Simulation summary

Formula	System	Functional	Remark	Result
a free-standing (001) film of 3 cation layers cut from polar orthorhombic (Pca21) ZrO2	polar axis c, with 1 × (F⁻ added on the positive face and O replaced by F on the negative face) per 27 Å² cell	one-shot HSE06 on r2SCAN+rVV10 orbitals and geometries	not checked against measurements; the k-mesh can miss a band edge	bulk-referenced electron affinity (positive polarization face) 1.88 eV; electron affinity (EA) based on the bulk conduction band edge, on the face with negative polarisation charge 3.25 eV
a free-standing (10-10) film of 6 cation layers cut from wurtzite (P63mc) AlN	in-plane lattice relaxed, with areas as cut, bare	HSE06 on r2SCAN+rVV10 geometries	not checked against measurements; the k-mesh can miss a band edge	EA (bulk band edge, mean of both faces) 1.06 eV
isolated slab with 8 metal-atom layers built from bulk P21/c HfO2 in the (011) orientation	uncapped, biaxial strain: +3%	r2SCAN+rVV10	not checked against measurements; the k-mesh can miss a band edge	EA (bulk band edge, mean of both faces) 1.75 eV
isolated slab with 6 metal-atom layers built from bulk P42/nmc Hf0.5Zr0.5O2 in the (001) orientation	indexed on a 3.6 × 3.6 × 5.2 Å cell, Hf and Zr in alternate planes, at +1.5% biaxial strain, bare, held to its symmetry	HSE06 on r2SCAN+rVV10 geometries	not checked against measurements; keeps its phase only while its symmetry is held; the k-mesh can miss a band edge	EA (bulk band edge, mean of both faces) 3.11 eV
a free-standing (112) film of 10 cation layers cut from anatase (I41/amd) TiO2	bare	one-shot HSE06 on r2SCAN+rVV10 orbitals and geometries	not checked against measurements; one-shot gaps come out too wide in this compound; the k-mesh can miss a band edge	average electron affinity (EA) of the top and bottom surfaces 4.75 eV; calculated bandgap energy (counting any surface states) 4.11 eV